Formula, Symmetry, Case, Method, Remark, Result
Cu4S20Sc10Tl5, P-1, -, r2SCAN+rVV10, -, net magnetic moment 0.00 μB/atom
CsInS2, C2, -, r2SCAN+rVV10, -, formation energy -1.19 eV/atom
AlKTe2, I4/mcm, -, r2SCAN+rVV10, -, mean surface energy of the equilibrium shape 0.35 J/m²; share of the equilibrium shape on its main form of face 35 %; flatness of the equilibrium shape 1; elongation of the equilibrium shape 1.76; sphericity of the equilibrium shape 0.92; formation energy of a 5 nm particle -0.862 eV per atom
Ag2BeS3SeSi, Pc, -, HSE06 hybrid DFT, -, calculated band gap 3.20 eV
B4KP5, P2221, -, "r2SCAN, with faces that a learned potential relaxed and DFT didn't", -, "formation energy of a 5 nm particle, from slabs that a learned potential relaxed and DFT didn't -0.300 eV per atom"
ZrNiGe, Pnma, "(100) surface, no spin", r2SCAN+rVV10, -, surface energy 2.55 J/m2
AlC3La3, Pmma, -, r2SCAN+rVV10, -, net magnetic moment 0.00 μB/atom
Ge11O24Pd, P1, -, r2SCANh, -, calculated band gap 3.30 eV
Be8HgSe12Zn3, Cm, -, r2SCANh, -, calculated band gap with spin-orbit coupling 2.94 eV; density 5.06 g/cm³; energy above competing phases 46 meV/atom
GaInSc6(311), Fm-3m, -, r2SCAN meta-GGA, -, surface energy 1.37 J/m2
Ag2CdGeS4, Pc, -, r2SCAN meta-GGA, -, formation energy -0.45 eV/atom
FePt4Rh, P2/m, -, r2SCAN meta-GGA, -, volume 14.7 Å³/atom
CuO4Se, P-1, -, r2SCAN+U+rVV10, -, lowest optical vibration at Γ 40 cm⁻¹
Cu5Pt27, Cmmm, -, r2SCAN meta-GGA, -, volume 14.8 Å³/atom
Ba4CuNiO12Ti2, C2/m, -, r2SCAN meta-GGA, -, volume 13.5 Å³/atom
Co10MgSi5Zn4, P4/m, -, r2SCAN meta-GGA, -, density 7.63 g/cm³; energy above competing phases 14 meV/atom; cohesive energy 4.17 eV/atom; states at Fermi level 0.23 per eV per atom
CdKLiTe2, Cmc21, -, r2SCAN+rVV10, -, formation energy -0.96 eV/atom
LiO2Pr, P21/c, H_{i}, r2SCAN meta-GGA, 4f moments left out, binding energy of one added H atom -1.93 eV; volume that one added H atom takes up 5.1 Å³; change of the cell's net moment with one H atom added 1 μB
PdAl3, Cmcm, -, DFT (PBEsol), -, net magnetic moment 0.00 μB/atom
Ra5Sb4Te3, P-3m1, face: (0 1 4), r2SCAN+rVV10, -, surface energy of the lowest termination of (014) 0.37 J/m²; work function of the lowest termination of (014) 3.41 eV
Nb2Se3(10-1), P21/m, -, RPBE, "on (10−1), next to Nb", barrier to splitting gaseous CO2 in RPBE 1.91 eV; transition-state energy for splitting CO2 in RPBE 1.91 eV
Ge3NiSc, Cmmm, -, r2SCAN meta-GGA, -, net magnetic moment 0.00 μB/atom
Ba24CuHf5O36, P-1, -, r2SCAN0, -, density 6.77 g/cm³; energy above competing phases 79 meV/atom
AlFe6Si, Fm-3m, -, r2SCAN meta-GGA, -, formation energy -0.19 eV/atom
Cd6Cs4S9, P1, -, r2SCAN meta-GGA, -, volume 30.1 Å³/atom
SSiY2, R-3m, -, HSE06 hybrid DFT, -, calculated band gap 0.00 eV
S6Sc5Se2, P4332, -, r2SCAN+rVV10, -, volume 21.8 Å³/atom
Cs12O3Te2, R-3m, -, r2SCAN+rVV10, -, formation energy -1.10 eV/atom
ζ-O5V2, -, -, r2SCAN+U, -, net magnetic moment 0.00 μB/atom
GeO6TiZr, P321, -, DFT (PBEsol), -, net magnetic moment 0.00 μB/atom
FNO4Y4, P-3m1, -, r2SCAN+rVV10, -, volume 14.0 Å³/atom
CrGe24Ta11, C222, -, DFT (PBEsol), -, net magnetic moment 0.00 μB/atom